Relaxed structures from a DFT study of one Si atom on free-standing monolayer h-BN with a four-atom hole (one N and its three neighbours)

They can include metastable forms, forms that only their symmetry keeps from distorting, and reference structures, such as a clean host or a free molecule. Many lattices were held, and may come from another functional. Learned potentials proposed many of the starting structures, and made any amorphous part.

A sheet (33 B, 35 N and 1 Si atoms), relaxed in r2SCAN+rVV10:
69
Lattice="14.9898 0 0 -7.4949 12.9816 0 0 0 14" pbc="T T F"
N -6.148 10.776 6.695
B 8.743 9.377 6.843
B 11.256 5.069 6.946
N -3.734 6.509 6.926
N 8.76 6.501 6.923
B -2.49 7.239 6.94
B 7.509 7.22 6.941
B 10.005 7.225 6.905
N -4.981 8.664 6.879
N 7.509 8.656 6.917
B -3.746 9.401 6.936
N 10.004 0.015 7.034
Si 14.086 0.549 7
B 8.756 0.738 7.041
B 11.25 0.737 7.014
N -1.212 2.226 6.979
N 8.764 2.18 7.025
N 11.265 2.177 6.994
N 1.256 2.263 6.966
B 0.026 2.944 6.975
B 2.521 2.883 7.027
B 7.514 2.903 7.032
B 10.01 2.901 6.994
B 12.504 2.91 6.974
N -2.484 4.35 6.954
N 2.514 4.347 7.008
N 5.016 4.346 7.022
N 7.513 4.343 6.999
N 10.011 4.341 6.964
N 0.02 4.381 6.966
B -1.238 5.082 6.954
B 1.275 5.08 6.984
B 3.765 5.064 7.012
B 6.263 5.064 7.001
B 8.76 5.062 6.961
N -1.239 6.52 6.952
N 1.264 6.518 6.987
N 3.762 6.508 7.004
N 6.261 6.504 6.982
B 0.013 7.236 6.977
B 2.513 7.229 7.002
B 5.014 7.228 6.996
N -2.492 8.681 6.955
N 0.007 8.676 6.996
N 2.505 8.667 7.015
N 5.01 8.669 7.001
B -1.243 9.398 6.993
B 1.257 9.391 7.018
B 3.755 9.376 7.02
B 6.281 9.395 6.982
N -3.749 10.845 6.994
N -1.246 10.839 7.029
N 1.252 10.834 7.037
N 3.734 10.812 7.033
B 4.982 11.526 7.029
B -5.037 11.588 6.999
B -2.497 11.564 7.05
B 0.004 11.558 7.045
B 2.498 11.551 7.038
N 4.985 12.958 7.013
N 5.02 0.021 7.109
N 7.509 0.018 7.06
B 6.264 0.743 7.083
N 3.776 2.189 7.082
N 6.267 2.184 7.07
B 5.019 2.907 7.057
N 6.185 10.8 7.06
B 3.77 0.76 7.152
N -4.886 12.956 7.305

A sheet (33 B, 35 N and 1 Si atoms), relaxed in r2SCAN+rVV10:
69
Lattice="14.9898 0 0 -7.4949 12.9816 0 0 0 14" pbc="T T F"
N 5.004 0.003 7.021
N 7.494 0.003 7.016
N 9.984 0.003 7.022
B 3.744 0.744 7.022
B 6.248 0.729 7.015
B 8.74 0.729 7.015
B 11.243 0.744 7.021
N 3.777 2.176 7.008
N 6.253 2.172 7.008
N 8.734 2.172 7.008
N 11.211 2.176 7.005
N -1.288 2.262 6.957
N 1.285 2.262 6.996
B -0.002 2.811 6.982
B 2.538 2.883 7
B 5.013 2.897 7.004
B 7.494 2.895 7.004
B 9.975 2.897 7.002
B 12.45 2.883 6.985
N -0.001 4.306 6.979
N 2.508 4.336 6.992
N 5.005 4.339 6.997
N 7.494 4.339 6.998
N 9.983 4.339 6.994
N 12.479 4.336 6.983
B -1.251 5.032 6.981
B 1.249 5.032 6.985
B 3.754 5.054 6.994
B 6.248 5.06 6.997
B 8.739 5.06 6.995
B 11.233 5.054 6.988
N -3.75 6.496 6.991
N -1.247 6.479 6.985
N 1.245 6.479 6.988
N 3.747 6.495 6.995
N 6.246 6.504 6.996
N 8.741 6.504 6.996
B -2.494 7.205 6.992
B -0.001 7.203 6.99
B 2.492 7.205 6.995
B 4.994 7.217 6.999
B 7.494 7.223 6.999
B 9.994 7.217 6.997
N -2.492 8.648 7.002
N -0.001 8.647 7
N 2.489 8.648 7.004
N -4.994 8.659 7.004
N 4.991 8.659 7.006
N 7.494 8.672 7.005
B -3.736 9.371 7.009
B -1.245 9.373 7.006
B 1.242 9.373 7.006
B 3.733 9.371 7.011
B 6.238 9.378 7.01
B 8.749 9.379 7.009
N -6.197 10.824 7.018
N -3.713 10.811 7.02
N -1.241 10.816 7.015
N 1.238 10.816 7.015
N 3.71 10.811 7.021
N 6.194 10.824 7.019
B -4.955 11.537 7.026
B -2.479 11.545 7.02
B -0.001 11.542 7.015
B 2.477 11.545 7.02
B 4.952 11.537 7.025
Si 7.494 11.927 7.03
N -4.922 12.942 7.043
N 4.92 12.942 7.042
